AlPdHf (No. 216), (110) surface plane, 10.9 Å thin film
functional: PBEsol
near-Fermi-level density of states (DOS, window half-width ≈ 0.2 eV): 1.201 states/eV per atom

zinc-blende CdS (F-43m), (110) surface, 10.5 Å film
functional: SCAN
E_vac − E_CBM: 4.37 eV
measured: CdS (P63mc): electron affinity = 4.5 eV (n-type)

Ni2Fe3 (No. 71), (001) surface plane, 6.6 Å thin film
functional: PBEsol
net magnetic moment μ: 1.89 Bohr magnetons per atom

Ni2RuSi6 (No. 139), (100) surface plane, 5.8 Å thin film
functional: PBEsol
electron work function: 4.99 eV

SnInAu (No. 12)
functional: LDA
near-Fermi-level density of states (DOS, window half-width ≈ 0.2 eV): 0.389 states/eV per atom

AuCoAs2 (P-3m1)
functional: PBE
near-Fermi-level density of states (DOS, window half-width ≈ 0.4 eV): 0.677 states/eV per atom

w-boron nitride (No. 186), (10-10) surface plane, 11.1 Å thin film
functional: PBEsol
remark: doubtful: it includes the strain energy of another functional's geometry
γ_surf: 2.58 J/m^2

Ni (Fm-3m), (111) surface, 6.0 Å film
functional: LDA
remark: doubtful: it includes the strain energy of another functional's geometry
γ_surf: 2.60 J/m^2
measured: Ni (fcc, Fm-3m): mean surface energy = 2.27 J/m² (best value, extrapolated to 0 K)

Ni3Fe (I4/mmm), (100) surface, 5.3 Å film
functional: PBE
theoretical band gap E_g: 0.00 eV

Ti6C5N (No. 12), C-site O (site 1 of 3), substitution level 1/15
functional: r2SCAN
near-Fermi-level density of states (DOS, window half-width ≈ 0.4 eV): 0.226 states/eV per atom

zinc metastannate (No. 155), neutral Zn antisite on the Sn site, supercell size: 40 atoms
functional: PW91
remark: doubtful: a missing or small moment may come from starting with too little spin, or none
net spin magnetisation per cell: 0.000 μB
largest local spin magnetic moment μ_spin: 0.000 μB

NiCoFe (No. 107)
functional: SevenNet-0 (machine-learned potential)
remark: doubtful: it relaxed to a cell whose proportions differ from the given one's by over 8%
C44: 65.57 GPa